Calculated properties

* SrAl2S4 (Fddd), (001) surface, ending in half a plane of Sr over S, from the bulk band edges: r²SCAN E_vac − E_CBM 0.59 eV
* CuHo₃SiS₇ (11-20) surface (P6₃), Ho termination above HoS, from the bulk band edges: r²SCAN (remark: 4f levels left out) E_vac − E_CBM 2.49 eV
* CuInS2 (Pna21), (010) surface, ending in S over CuIn, from the bulk band edges: r²SCAN E_vac − E_CBM 4.67 eV; vs measured: CuInS2 (chalcopyrite, I-42d): electron affinity 4.04 eV
* α-Cu₂BaS₂ (001) surface, CuS termination above Cu, from the bulk band edges: r²SCAN E_vac − E_CBM 2.90 eV
* C2H7N4NaO2 (Pnma), (110) surface, ending in 2 H (out of H4N4) over H, HO (out of NaCHO2), C (out of CHN2), half a plane of H, HN2 (out of CHN2), NaCO (out of NaCHO2), H2N4 (out of H4N4) and H, from the bulk band edges: HSE E_vac − E_CBM 0.85 eV
* Sr5As2OS (P4/mmm), (101) surface, ending in half a plane of Sr2O over Sr, from the bulk band edges: r2SCAN+rVV10 E_vac − E_CBM 1.08 eV
* AsOF (Cc), (010) surface, ending in AsF over O, from the bulk band edges: r2SCAN+rVV10 E_vac − E_CBM 2.17 eV
* SnSrBaSe₄ (110) surface (Ama2), Se termination above Se and Se, from the bulk band edges: HSE E_vac − E_CBM 3.66 eV
* dithallium tritelluride (100) surface (C2/c), Tl termination above Te, from the bulk band edges: HSE E_vac − E_CBM 3.51 eV
* ordered MgSe₀.₇₅S₀.₂₅ (100) surface (Pmn2₁), Mg₂SeS termination above Mg₂Se₂, from the bulk band edges: r2SCAN+rVV10 E_vac − E_CBM 3.03 eV
* monoclinic MnSO₃·3H₂O (010) surface, O (out of O₂H) termination above H, H, OH (out of O₂H) and S, from the bulk band edges: HSE E_vac − E_CBM 0.63 eV
* apatite-type La₃Ba₂Si₃O₁₂F (0001) surface, a half-occupied layer of Ba termination above 3 O, La₃Si₃O₆F, 3 O, 2 Ba and 3 O, from the bulk band edges: HSE E_vac − E_CBM -0.22 eV